## ordered GaAs₀.₄Sb₀.₆ in R3m, #160, -3% uniaxial strain along [0001]
PBE results
energy relative to the unstrained cell: 7.683 meV/atom
uniaxial stress, positive in tension: -2.891 GPa

## WTiO₄ in P2₁/c, #14, +1% uniaxial strain along [100]
PET-OMat-S (machine-learned potential) results
energy relative to the unstrained cell: 0.435 meV/atom
uniaxial stress, positive in tension: 1.444 GPa